Relaxed structures from a DFT study of the aqueous cleavage of the In-O bond of In(OH)2(H2O)-OSn(OH)3 (a cluster model of an oxide of In, Ga, Zn or Sn, such as IGZO or ITO) by H3PO4; 3 further explicit waters

They can include metastable forms and fragments. Learned potentials proposed many of the starting structures.

An intermediate (16 H, 1 In, 14 O, 1 P and 1 Sn atoms, singlet), relaxed in B3LYP-D4 in a continuum of water:
33
pbc="F F F"
O 1.483 3.504 1.366
Sn 1.232 1.543 0.894
O 2.954 1.015 1.842
O -0.711 2.008 0.296
O 0.761 -0.482 0.536
In -0.383 -1.198 -1.143
O -1.331 -2.226 -2.885
O 1.305 -0.504 -2.395
O 0.643 -3.188 -0.936
O -2.744 0.53 1.245
P -2.369 -1.02 1.493
O -2.034 -1.623 0.088
O -3.587 -1.67 2.079
O -1.112 -1.041 2.375
O 0.165 1.172 2.878
O 2.016 1.548 -1.022
O -1.329 0.699 -1.815
H 2.364 3.652 1.743
H 3.08 0.054 1.799
H -0.897 2.956 0.382
H -0.734 -2.366 -3.642
H 1.659 0.333 -1.911
H 0.046 -3.956 -0.967
H 1.137 -3.27 -0.102
H 2.042 -1.135 -2.437
H 0.239 -0.826 1.307
H -1.977 1.091 0.936
H -2.103 -1.754 -3.242
H 0.79 1.014 3.604
H -0.404 0.335 2.806
H 1.852 2.386 -1.481
H -1.124 1.359 -1.067
H -0.928 1.06 -2.622

The products' complex (16 H, 1 In, 14 O, 1 P and 1 Sn atoms, singlet), relaxed in B3LYP-D4 in a continuum of water:
33
pbc="F F F"
O -2.739 -1.703 -0.474
Sn -0.774 -2.402 -0.316
O -1.359 -4.33 -0.309
O 1.257 -2.677 -0.111
O -0.816 -1.828 1.641
In 1.514 1.147 0.51
O 2.508 -0.496 -0.584
O 1.049 -0.169 2.231
O 3.319 1.824 1.251
O -2.623 0.532 -1.523
P -1.446 1.403 -0.999
O -0.412 0.513 -0.3
O -2.026 2.291 0.228
O -0.91 2.305 -2.068
O 0.352 2.821 1.563
O -0.352 -1.911 -2.227
O 1.645 2.422 -1.359
H -3.264 -2.286 -1.046
H -0.592 -4.924 -0.322
H 1.487 -2.945 0.793
H 2.035 -1.392 -0.42
H 1.814 -0.683 2.536
H -0.594 2.797 1.293
H 3.176 2.626 1.776
H 0.306 -0.84 2.025
H -1.686 -1.469 1.879
H -2.733 -0.428 -1.064
H 2.51 -0.361 -1.546
H -2.614 3.017 -0.044
H 0.358 2.719 2.53
H -1.087 -1.409 -2.613
H 0.729 2.517 -1.751
H 1.967 3.321 -1.182

The reactants' complex (16 H, 1 In, 14 O, 1 P and 1 Sn atoms, singlet), relaxed in B3LYP-D4 in a continuum of water:
33
pbc="F F F"
O 0.282 3.759 1.427
Sn 0.609 1.884 0.736
O -1.398 1.531 0.741
O 1.579 2.436 -0.947
O 0.782 -0.055 -0.047
In -0.044 -0.882 -1.857
O 0.748 0.934 -2.912
O -0.699 -1.851 -3.552
O -0.736 -2.619 -0.597
O -0.094 -0.369 3.799
P -0.899 -1.415 2.894
O -2.102 -0.579 2.242
O -1.501 -2.447 3.785
O 0.026 -1.888 1.782
O -1.939 0.279 -1.504
O 1.542 1.245 2.414
O 2.007 -1.894 -2.015
H 1.116 4.186 1.682
H -1.916 2.31 1.003
H 1.588 3.402 -1.053
H 1.467 0.731 -3.532
H -0.743 -1.222 -4.288
H -1.691 -2.779 -0.664
H -0.541 -2.435 0.377
H -1.859 0.792 -0.644
H 0.601 -0.703 0.686
H 0.513 0.247 3.291
H 1.124 1.584 -2.236
H -1.825 0.199 1.679
H -2.722 -0.289 -1.416
H 2.255 0.622 2.194
H 1.969 -2.825 -2.291
H 2.498 -1.888 -1.176

An intermediate (16 H, 1 In, 14 O, 1 P and 1 Sn atoms, singlet), relaxed in B3LYP-D4 in a continuum of water:
33
pbc="F F F"
O 2.084 4.007 0.422
Sn 1.822 2.008 0.183
O -0.006 2.159 1.08
O 1.872 2.025 -1.841
O 1.351 -0.028 -0.059
In -0.367 -0.852 -1.035
O 0.433 0.122 -2.867
O -2.043 -1.754 -1.855
O 0.926 -2.688 -1.357
O -0.9 0.287 2.768
P -0.37 -1.198 2.52
O -0.976 -1.592 1.05
O -0.981 -2.083 3.549
O 1.12 -1.192 2.31
O -3.362 -2.279 0.398
O 3.466 1.533 1.221
O -1.63 0.968 -0.622
H 2.999 4.265 0.229
H -0.187 3.059 1.397
H 1.886 2.928 -2.198
H 0.98 0.925 -2.582
H -1.801 -2.561 -2.334
H 0.451 -3.53 -1.246
H 1.684 -2.732 -0.748
H -3.03 -2.118 -0.534
H 1.413 -0.48 0.831
H -0.519 0.982 2.157
H -0.262 0.45 -3.46
H -1.96 -1.852 0.995
H -4.054 -1.617 0.551
H 3.596 0.571 1.25
H -2.485 0.735 -0.226
H -1.149 1.53 0.054
